RPBE//rev-vdW-DF2 gives the reaction AlH(CH3)2* → AlH(CH3)* + CH3* on Al-terminated γ-TiAl(110) precovered with 17.5 Al per nm² (1.37 nm² cell) (remark: an adsorbed state may be short-lived; the barrier may be far too high, as the top wasn't joined to the reactant; no saddle, as the path falls straight to the products) an energy of the proposed path's top above the adsorbed reactant of 0.53 eV.

optB88-vdW//rev-vdW-DF2 gives the migration of the cyclic ligand from Ru(cyclo[CCHCHCHCH])* onto the Al/Ru-terminated RuAl(110) surface, leaving a bare Ru adatom (remark: the same calculation in rev-vdW-DF2 missed its lab check; an adsorbate's ring lies on the surface, and has nearly left its metal; no saddle, and the path may rise further) an energy of the proposed path's top above the adsorbed reactant of 1.63 eV.